1. gas-phase reaction TaCl4(dmae) → TaCl4 + dmae, dmae: 2-dimethylaminoethoxo: PBE0-D3(BJ) (remark: not checked against measurements) bond-breaking enthalpy at 298 K 441.4 kJ/mol, reaction entropy change at 298 K, 1 bar 228 J/(mol K)
2. gaseous AlMe2(SiH3), name: dimethyl(silyl)aluminium: ωB97M-V//ωB97X-D3(BJ) (remark: not checked against measurements) VIE 9.18 eV, adiabatic ionization energy (AIE) 8.35 eV, adiabatic EA 0.35 eV, anion vertical detachment energy 1.05 eV
3. gas-phase reaction SnCl3I → SnCl2I + Cl: a collision-limit estimate on PBE0-D3(BJ) (remark: not checked against measurements) log10 of the upper-bound first-order rate constant (s⁻¹) in the high-pressure limit at 200 °C -19.3, log10 of the upper-bound first-order rate constant (s⁻¹) in the high-pressure limit at 300 °C -12.9, log10 of the upper-bound first-order rate constant (s⁻¹) in the high-pressure limit at 400 °C -8.3
4. the reaction CH3NCN* → CH3N* + CN* on Si-terminated CoSi2(111): rev-vdW-DF2 (remark: this method missed its lab check) activation energy from the adsorbed reactant 0.85 eV
5. gas-phase reaction TiCl3(OEt) → TiCl3 + OEt: CCSD(T)//PBE0-D3(BJ) (remark: not checked against measurements) bond-breaking enthalpy at 298 K 412.4 kJ/mol
6. gas-phase oxidative addition Rh(C2H4)2(acac) + NH3 → RhH(C2H4)2(acac)(NH2), acac: acetylacetonate: r²SCAN-D4//ωB97X-D3(BJ) (remark: the same calculation in ωB97M-V missed its lab check on transition metals' reaction enthalpies) enthalpy of reaction at 298 K 99.2 kJ/mol
7. AlH(CH3)Cl* on Al-terminated θ-CuAl2(001): optB88-vdW//rev-vdW-DF2 (remark: the same calculation in rev-vdW-DF2 missed its lab check) binding energy to the surface (negative if bound) -1.78 eV, ΔE_f [Al(s), CH4(g), HCl(g), H2(g) reference] -2.02 eV
8. [CrCl5(H2O)]²⁻ in aqueous solution, quartet state, octahedral geometry: B3LYP-D4/C-PCM with no outer waters maximum harmonic vibrational wavenumber 3761 cm-1
9. zinc oxide (No. 186), WZ, (11-22)[-1-123] shear loading, other σ_ij = 0: r2SCAN Cauchy shear stress τ under 1.4% shear deformation 0.67 GPa, Cauchy shear stress τ under 3.5% shear deformation 1.62 GPa, Cauchy shear stress τ under 7% shear deformation 3.22 GPa, Cauchy shear stress τ under 10.5% shear deformation 4.65 GPa, Cauchy shear stress τ under 14% shear deformation 5.87 GPa, Cauchy shear stress τ under 17.5% shear deformation 6.87 GPa
10. Mo adatom on Rh(100): r²SCAN+rVV10 (remark: this method missed its lab check on metal adatoms; the program warned about an electronic state) adatom binding energy relative to the free atom (negative = bound) -5.425 eV
11. monoclinic gallium oxide, oxygen-site carbon (C_O), on O bonded to 3 Ga at 1.91 Å on average, magnetization 1 μB per cell at charge +3 and 0 μB per cell at charge +2, not the lowest-energy form at charge +2: HISS + one-dimensional multiphonon theory with HSE06 coupling (remark: it has rearranged away from the named sites; one charge is never the lowest (negative U); near or past the s-wave limit, so it only shows fast capture; such values missed their lab check badly, and real capture can be far faster) electron trapping cross-section at 300 K, direct multiphonon mechanism, trap charge +3 before capture 8e-13 cm²
12. lone Ru atom adsorbed on Cu(111) with both in-plane lattice constants expanded by 3%: PBEsol (remark: the same calculation in r2SCAN+rVV10 missed its lab check on metal adatoms) adatom binding energy relative to the free atom (negative = bound) -3.884 eV
13. self-trapped holes (a peroxide at charge +2) in amorphous In-Ga-Zn oxide (In:Ga:Zn = 1:3:2): HSE06 (relaxed in HSE06) (remark: a learned potential made the glass; not checked against measurements, and a related check on crystals missed) standard deviation over sites at the top of the valence band of the effective correlation energy U 0.26 eV
14. beta-silicon nitride (No. 176), hydrogen–phosphorus defect pair (H_i–P_Si), charge +1, spin 1/2, about C1 symmetry, nucleus: N with 3 Si at 1.73 to 1.74 Å, 2.41 Å from the atom with the most spin: PBEsol on HSE06 geometries (remark: this charge is never the stable one) isotropic hyperfine parameter A_iso of ¹⁴N 3.99 MHz, dipolar hyperfine coupling T of ¹⁴N (A∥ = A_iso + 2T) 3.00 MHz, ¹⁴N quadrupole coupling constant e²qQ/h -2.06 MHz, N↑ − N↓ in the atom's Voronoi cell 0.051 electrons
15. alpha-quartz SiO2 (P3221), As on O's site, net spin 1 μB at charge +2 and 0 μB at charge +1, in a metastable form at charge +2: DD-r²SCAN (remark: the spin is unsure; a lower electronic state was found; one vibration describes it poorly; a lower state was found; such values missed their lab check) S (q = +2, from the q = +1 geometry) 66, accepting-mode phonon energy ħΩ for charge state +2, along the +2/+1 configuration coordinate 21 meV, S (q = +1, from the q = +2 geometry) 120, accepting-mode phonon energy ħΩ for charge state +1, along the +2/+1 configuration coordinate 13 meV, free-to-bound emission linewidth at 0 K (electron capture in charge state +2) 0.55 eV, emission bandwidth at 0 K for hole capture by a center of charge +1 0.50 eV
16. Na2Si2O5 glass, reaction Si-O + H2O → Si-OH + H-O of one molecule with one Si-O bond, for one 1.57 Å Si–O bond chosen for a low-energy transition state, attacked Si bonded to 4 O, leaving O bonded to 1 Si and 3 Na at 92°, 100° and 147° to that bond: transition-state theory on r²SCAN+rVV10 (remark: not checked against measurements; a learned potential made the glass; other bonds change too; may be several orders of magnitude too high; the search is unsure in glasses with a metal; the attacked bond doesn't fully break; no tunnelling or back reaction) log₁₀ of the pseudo-first-order rate constant per bond in s⁻¹, in equilibrium with gas at 1 bar and 25 °C 2.7
17. InGaZnO4 (P2/m), N on O's site next to a vacancy of O, Ga and Zn ordered in rows, charge 0, spin 1/2, on the O site with 2 Ga and 2 Zn at a mean 1.99 Å and the O site with 2 Ga and 2 Zn at a mean 2.03 Å, about C1 symmetry, nucleus: In with 6 O at 2.14 to 2.22 Å, 3.6 Å from the atom with the most spin: HSE06 (remark: this charge is never the stable one; the isotropic part lacks core polarization) A(¹¹⁵In) principal value (smallest in magnitude) 66.2 MHz, intermediate-magnitude principal value of the ¹¹⁵In hyperfine tensor 66.5 MHz, A(¹¹⁵In) principal value (largest in magnitude) 71.9 MHz
18. bare W(110), reaction MoOCl4 → MoOCl3* + Cl* at a full inhibitor layer of butanethiol (bound by BuSH → C4H9* + S* + ½ H2; 2.7 per nm²), less one molecule per cell,, 1.48 nm² cell, gas at 10 Pa: transition-state theory on r²SCAN+rVV10 (remark: not checked against measurements; other bonds change too; the product can fall back, so it assumes a further step that takes 1 s; with estimated vibrations) log10 of the net rate per site in s⁻¹ at 250 °C, ignoring competing reactions 4.1, log10 of the net rate per site in s⁻¹ at 400 °C, ignoring competing reactions 3.9, log10 of the net rate per site in s⁻¹ at 550 °C, ignoring competing reactions 3.4
19. nickel disilicide, A step (close-packed, with a square microfacet) on the (111) surface, C1 (fluorite), unreconstructed, vicinal plane: (112), terrace: 8.8 Å wide with a complete Si-Ni-Si top layer, step: one layer high and stoichiometric, edge: most stable in PBEsol at the centre of the chemical potential window, lowest coordination number: 5 (silicon): r²SCAN+rVV10 on rescaled PBEsol geometries (remark: such dipoles came out smaller than the few measured ones) step-edge dipole p_step per unit cell along the step (positive if the work function drops) -0.272 D
20. a-InGaZnO (In:Ga:Zn = 2:1:1) with one O atom replaced by Cl: DD-PBE0 (remark: a learned potential made the glass; not checked against measurements; some of its traps are shallow in r2SCAN, and may ionise in a larger cell) σ[ε(+1/-1)], site-to-site 0.36 eV
21. gas-phase dissociation C5F12⁻ (much stretched) → n-C3F7⁻ + C2F5, parent molecule: perfluoropentane: ωB97M-V//ωB97X-D3(BJ) (remark: not checked against measurements) 0 K dissociation energy 1.84 eV
22. F on O's site in a stack of amorphous HfO2 and amorphous SiO2 between TiN(001) electrodes with 1.7 more O per nm², 2.1 Å from the outermost electrode plane at interface 1 (with a-HfO2), site bonded to 2 Hf and 1 Ti, 8.6×10¹³ cm⁻²: PBEsol (remark: one site in one model; only its sign was checked against measurements) shift of the metal/oxide barrier for electrons (positive toward higher effective work function) -0.15 eV
23. the gas-phase dissociative electron attachment e⁻ + MoBr(CO)4 → MoBr(CO)3⁻ + CO: PBE0-D3(BJ)//ωB97X-D3(BJ) (remark: not checked against measurements) thermochemical threshold E_th(0 K) -2.30 eV
24. stepped 4H-SiC(0001) surface with bilayer steps, H-terminated except at the reaction site, reaction SiF4(g) → SiF3* + F* (dissociative adsorption; SiF3 goes to the C atom and F to the Si atom) at an atom of a step's edge and a top atom bonded to it (bare C and bare Si), lateral cell area of 2.62 nm²: rev-vdW-DF2//r²SCAN+rVV10 (remark: r2SCAN+rVV10 missed its lab check on barriers) energy barrier measured from the adsorbed state 0.12 eV, apparent activation energy (TS relative to the separated reactants) -0.16 eV, E_a,rev 2.25 eV, energetic span δE, max(E_j − E_i) with state j after state i 0.12 eV
25. rutile-type TiO2 with 2 substitutional Y on the Ti sublattice and 1 vacancy on the O sublattice per 8-formula-unit cell, lowest-energy config. found, (110) film strained to match RuO2, s.g. Cm: r²SCAN+rVV10 (remark: not checked against measurements; the rutile cell is partly reconstructed; for one orientation of the dopants) calculated VBM–CBM gap 3.17 eV
26. CH3N(C)CHCN(C)CH3* → CH3N(C)CHC* + CH3NC* on Co(0001): r²SCAN+rVV10//rev-vdW-DF2 (remark: the same calculation in rev-vdW-DF2 missed its lab check) activation energy from the adsorbed reactant 0.68 eV
27. Mo(110) (clean surface), Mo atom (in C12H11Mo; bonded to H and 9 C, and to 3 Mo of the surface) of reacted Mo(C6H6)2 (split into C12H11Mo (on Mo) and H (on Mo)), surface coverage 0.89 nm⁻²: r²SCAN on r²SCAN+rVV10 geometries (remark: other products may be lower) ground-state Bader charge of Mo 0.97 e, atoms-in-molecules (AIM) charge on Mo with the core vacancy present and its charge counted 0.62 e, number of electrons gained by the adsorbate on core-hole formation from Bader analysis, which overestimates the charge transfer 0.99
28. amorphous mixed oxide of indium, gallium and zinc in the atomic proportions 4:2:3, Zn atom (bonded to 4 O; 3.19 Å from the defect) at interstitial H (charge -1; as a hydroxyl; nearest metals Zn at 2.3 Å, Zn at 2.5 Å, Zn at 2.7 Å, In at 2.7 Å and In at 2.8 Å): r2SCAN (remark: such values missed their lab check; a learned potential made the glass; it may ionize in a larger cell; metals trap two of the electrons, and in HSE06 such forms are almost never as stable as charge +1) ⁶⁷Zn NMR quadrupolar coupling parameter C_Q 21.9 MHz, EFG asymmetry parameter η 0.53
29. m-hafnium oxide, vacancy on the oxygen sublattice (V_O), charge +1, spin 1/2, on the O site with 3 Hf at a mean 2.08 Å, about C1 symmetry, nucleus: Hf with 6 O at 2.03 to 2.22 Å, with the most spin: HSE06 N↑ − N↓ in the atom's Voronoi cell 0.257 electrons, N_s↑ − N_s↓ in the atom's PAW sphere 0.004 electrons, l = 1 component of the spin population in the atom's PAW sphere 0.008 electrons, d-orbital spin population in the atom's PAW sphere 0.095 electrons
30. WO3 (P21/c), interstitial B: r2SCAN (remark: the spin is unsure; a lower state may be missing) unpaired electron number in the q = +3 state 0.0, unpaired electron number in the q = +2 state 1
31. AlCl overlayer on Ru(0001), lateral cell area: 1.02 nm²: rev-vdW-DF2 (remark: the surface itself rearranges) Φ at 12.8 adsorbates per nm² 5.32 eV, adsorbate Bader charge, averaged over the adlayer, at 12.8 adsorbates/nm² 1.03 e
32. chlorine-terminated germanium (111) with one Ge-Cl bond per top-layer atom, etch step (*Ge)3GeCl + NH3(g) → (*Ge)3Ge(NH2) + HCl(g) (NH3 replacing Cl), 1.25 nm² slab model: r²SCAN+rVV10 (remark: other bonds change too) length of the new germanium–nitrogen bond in the reaction product 1.83 Å